Simulation summary

harmonic transition-state theory on rev-vdW-DF2 run on reaction Ir(Cp)* → Ir* + (Cp)* on Ir(100) (remark: this method missed its lab check on barriers; DFT didn't follow the whole path) finished: log10 of the forward rate constant in s⁻¹ (200 °C) = -3.2, log10 of the forward rate constant in s⁻¹ (300 °C) = -0.8, log10 of the forward rate constant in s⁻¹ (400 °C) = 1.0, log10 of the backward rate constant in s⁻¹ (300 °C, per site at unit coverages) = -1.7